Simulation summary

Task: estimate the MS1 result for Heusler TiFe2Ga (remark: doubtful).
Answer: average electron speed at the Fermi level 2.666 10⁵ m/s, spin polarization near E_F -44.31 % and maximum atom-resolved spin moment 1.932 μB

Q: What does mTASK give for tetragonal BiPb2TaO6 in #87?
A: The directional harmonic mean hole mass ⟨1/m_h*⟩⁻¹ is 0.423 mₑ.

Task: estimate the PBEsol result for triclinic CoMn2TaO6 in #1.
Answer: bulk elastic modulus 146 GPa

Q: What does r2SCAN give for tetragonal FeCoPd6 in #123 (P = 2.5 GPa)?
A: The net magnetization is 0.95 μ_B/atom.